Within DFT-r2SCAN, an O atom (bonded to 1 In, 1 Ga and 1 Zn; 3.41 Å from the defect) at interstitial H (charge -1; as a hydroxyl; nearest metals Ga at 2.4 Å, In at 2.5 Å, Zn at 2.6 Å, In at 2.7 Å and Zn at 2.7 Å) in amorphous InGaZnO4 (cooled at 270 K/ps) (remark: not checked against measurements; a learned potential made the glass; it may ionize in a larger cell; metals trap two of the electrons, and in HSE06 such forms are almost never as stable as charge +1; includes a lasting rearrangement of the glass; without the cell's charged background, about 0.2 eV higher per unit of positive charge; with the core hole its sign may differ) is found to have an initial-state O 1s binding-energy shift (relative to its element's mean in the defect-free film) of -0.16 eV and an initial-state O 1s binding-energy shift (relative to the same atom without the defect) of 0.29 eV.